{"formula": "gaseous MgCp(SH)", "xc": "PBE0-D3(BJ)", "dipole moment [D]": 2.54, "E(HOMO) [eV]": -6.70, "calculated HOMO/LUMO gap, ΔEH-L [eV]": 5.91, "zero-point vibrational correction [kJ mol⁻¹]": 242.8, "standard entropy S° at 298 K [J/(mol K)]": 375, "harmonic wavenumber of the strongest infrared band [cm-1]": 807}
{"formula": "gaseous Ru(CO)3(PF3)", "case": "name: tricarbonyl(trifluorophosphine)ruthenium", "xc": "ωB97M-V//ωB97X-D3(BJ)", "fraction of the excess-electron orbital not spanned by the occupied free-atom shells at the anion equilibrium geometry [%]": 8, "rms radius of the anion orbital holding the extra electron after geometry relaxation [Å]": 2.1}
{"formula": "polar orthorhombic Hf0.5Zr0.5O2 (space group 29) with cation-site La at 6.25% and compensating O vacancies on 1.56% of the O sublattice", "case": "(001) film, biaxial strain ε = +3%, one quasi-random cation arrangement in a Hf15Zr15La2O63 cell", "xc": "r²SCAN+rVV10", "remark": "not checked against measurements", "tr(ε^S)/3 (static, relative)": 28.4, "κ along the surface normal of the film (static, fixed strain)": 30.1, "one third of the trace of the optical dielectric tensor": 4.82, "long-axis (a) static dielectric constant, strain-clamped": 22.2, "ε22^S (static)": 32.9, "static dielectric constant along the polar c axis at fixed strain": 30.1}
{"formula": "Ru", "sg": "P63/mmc", "case": "strained along the (0001) plane normal, no lateral cell relaxation", "xc": "DFT (r2SCAN)", "stored elastic energy at 1.2% elongation [meV atom⁻¹]": 3.9, "stored elastic energy at 3% elongation [meV atom⁻¹]": 23.6, "stored elastic energy at 6% elongation [meV atom⁻¹]": 87.9}
{"formula": "splitting of surface-bound CH3C(O)2CHC(CH3)O into surface-bound acac and one O adatom on the (211) face of rhodium", "case": "acac: acetylacetonate", "xc": "rev-vdW-DF2", "remark": "this method missed its lab check", "activation barrier relative to the adsorbed reactant [eV]": 0.38}
{"formula": "SiO2 on the polar faces of 4H-SiC (model 3)", "case": "interstitial C (charge 0; 0.4 Å into the amorphous SiO2 from the interface at the C face (000-1) of 4H-SiC; nearest its centre are C at 0.0 Å, O at 1.3 Å and C at 1.4 Å) in a stack", "xc": "PBEsol on HSE06 geometries", "remark": "atoms' shifts narrowly missed their lab check; one small model of the interface; a lower structure may be missing", "initial-state Si 2p BE with the defect minus that without it, for one atom 2.6 Å from the defect center [eV]": 0.42, "initial-state Si 2p BE with the defect minus that without it, for one atom 2.8 Å from the defect center [eV]": 0.31, "initial-state C 1s BE with the defect minus that without it, for one atom 2.9 Å from the defect center [eV]": -0.47, "initial-state O 1s BE with the defect minus that without it, for one atom 2.9 Å from the defect center [eV]": -0.36, "initial-state C 1s BE with the defect minus that without it, for one atom 3.1 Å from the defect center [eV]": 0.12, "initial-state O 1s BE with the defect minus that without it, for one atom 3.1 Å from the defect center [eV]": 0.20}
{"formula": "4H-SiC", "sg": "P63mc", "case": "B on C's site next to interstitial O, 4H polytype, charge +1, Cs symmetry, atom: the defect's O, with 1 B and 2 Si as neighbours", "xc": "DFT (r2SCAN)", "largest principal self-force constant with all other atoms frozen [eV/Å²]": 41.0, "second-largest eigenvalue of the single-atom Hessian (all other atoms frozen) [eV/Å²]": 23.2, "on-site IFC (softest axis, other atoms fixed) [eV/Å²]": 5.48}
{"formula": "bare α-Al2O3(0001)", "case": "Cl atom (bonded to Si; one of 4 alike) of intact adsorbed Si2Cl6, coverage 0.73 per nm²", "xc": "HSE06 ΔSCF on r²SCAN+rVV10 geometries", "remark": "its lab check passed, but had no case like this; at best metastable, as a reacted form is lower", "binding energy Eb of the chlorine 2p3/2 level with respect to the vacuum level of the surface without adsorbates (calibrated to one measured line) [eV]": 206.25}
{"formula": "polar o-phase of HfO2 (Pca2₁)", "case": "(111) layer biaxially strained by +2%", "xc": "r²SCAN+rVV10", "remark": "not checked against measurements", "cell parameter a [Å]": 5.281, "unit-cell dimension along the b axis [Å]": 5.060, "unit-cell edge c [Å]": 5.076}
{"formula": "α-cristobalite SiO2(101) with 2.4 OSiMe3 and 2.4 OH per nm²", "case": "Cl atom (bonded to Ta; Cl-Ta 2.32 Å; one of 4 alike) of intact adsorbed TaCl5, coverage 0.61 per nm²", "xc": "HSE06 ΔSCF on r²SCAN+rVV10 geometries", "remark": "not checked against measurements; one of several forms of this termination", "Cl 2p3/2 CLS (ref. Cl bonded to Ta in TaCl5 gas, heavy-neighbour distance 2.27 Å) [eV]": -2.34}
{"formula": "β-Si3N4", "sg": "P63/m", "case": "Ce on Si's site", "xc": "hybrid DFT (HSE06)", "remark": "less sure for a partly filled d or f shell; a charge may not be stable; the carriers may be the host's own; the host's gap may be too narrow; not checked against measurements", "trap level Et − Ev (-1/-3) [eV]": 5.69, "trap depth Ec − Et (-1/-3) [eV]": 0.08}
{"formula": "Co", "sg": "Fm-3m", "case": "free-standing 1 nm thick (111) film, 5 atomic layers, 300 K, current along [1-21]", "xc": "RPBE on rescaled PBEsol geometries", "remark": "not checked against measurements; a lower magnetic state may have been missed", "width-normalised ballistic conductance for a chemical potential shift of -0.2 eV [G₀/nm]": 14.7, "width-normalised ballistic conductance for a chemical potential shift of -0.1 eV [G₀/nm]": 14.5, "width-normalised ballistic conductance for a chemical potential shift of +0.1 eV [G₀/nm]": 16.7, "width-normalised ballistic conductance for a chemical potential shift of +0.2 eV [G₀/nm]": 15.9}